Calculated properties

Formula, Symmetry, Case, Functional, Lattice thermal conductivity (k_L) [W/m-K], Isotope-pure lattice thermal conductivity (LTC) [W/m-K], Phonon thermal conductivity for a grain size of 100 nm [W/m-K], Lattice thermal diffusivity [mm²/s], C_V per unit volume [MJ/(m³ K)], Specific-heat-weighted anharmonic phonon linewidth in percent of frequency
calcium selenate (CaSeO₄), Cmce, temperature: 300 K, r2SCAN meta-GGA, 3.7, 3.8, 3.0, 1.7, 2.22, 2.4
BaMoSbO6, P312, at 300 K, r2SCAN+U, 3.3, 3.3, 2.6, 1.6, 2.02, 2.6
Bi2NiGaO6, R3, at 600 K, r2SCAN+U, 2.4, 2.4, 1.9, 0.74, 3.22, 7.9
double perovskite Sr₂ScSbO₆, P2₁/c, temperature: 600 K, r2SCAN meta-GGA, 2.0, 2.0, 1.8, 0.68, 2.98, 5.6